ZrO2 (monoclinic, P21/c) with an overall La cation-site occupancy of 6.25%, a compensating O-site vacancy fraction of 1.56% and dopants filling in sequence consecutive cation planes parallel to the polar phase's ac plane, stress-free, Zr30La2O63 cell
functional: HSE06
remark: not checked against measurements
calculated band-gap energy (counting any defect levels): 5.1 eV

(Mg, Ta) co-doped layered hexagonal AlN with 16.7% Mg and 8.33% Ta on the cation sites, layers held flat, clamped to the wurtzite phase's (0001) plane at -3% biaxial strain, one quasi-random Al36Mg8Ta4N48 cell
functional: r²SCAN
remark: the same calculation in HSE06 missed its lab check
calculated band-gap energy (counting any defect levels): 0.9 eV

Hf0.5Zr0.5O2 in the tetragonal P42/nmc structure with Bi replacing 12.5% of the cations, charge-balanced by vacancies on 3.12% of the O sites, stress-free, one quasi-random Hf14Zr14Bi4O62 cell
functional: HSE06
remark: not checked against measurements; the tetragonal cell is distorted, and is tetragonal only on average
calculated band-gap energy (counting any defect levels): 4.5 eV

polar orthorhombic (Pca21) ZrO2 with Ce on 6.25% of the cation sites, stress-free, one quasi-random Zr30Ce2O64 cell, uniform polarization reversal through the tetragonal structure
functional: HSE06 on r2SCAN+rVV10 geometries
calculated band-gap energy (at the transition state): 4.1 eV